Simulation summary

YIr on GaN(10-10)
functional: r2SCAN
interfacial energy γ: 0.14 J m-2